Calculated properties

## Mg-Ni-Sn compound Mg6Ni2Sn (space group Immm), Mössbauer signal from 119Sn nuclei
r²SCAN results
mean IS (vs. CaSnO3 or SnO2): 1.96 mm/s